Computed values

## MnNi5Se8 [I-4m2]
PBEsol+DMFT results
highest long-lived on-site d-electron moment in the paramagnetic (PM) phase: 1.865 μ_B
maximum short-time (τ = 0) d-shell moment: 2.733 μ_B

## Heusler NbCo2Al
PBEsol+DMFT results
highest long-lived on-site d-electron moment in the paramagnetic (PM) phase: 0.571 μ_B
maximum short-time (τ = 0) d-shell moment: 1.708 μ_B